First-principles data

r2SCAN with a full core hole run on amorphous InGaZnO4, O atom (neighbours Ga at 1.95 Å (which has 5 O), In at 2.04 Å (6 O), In at 2.13 Å (6 O)), defect-free, quenched sample 8, 1 eV broadening, energy scale calibrated to ZnO's measured peak (remark: not checked against measurements; a learned potential made the glass) finished: O K-edge absorption cross section at the 1st of 2 peaks = 0.92 Mb, O K-edge absorption cross section at the 2nd of 2 peaks = 1.01 Mb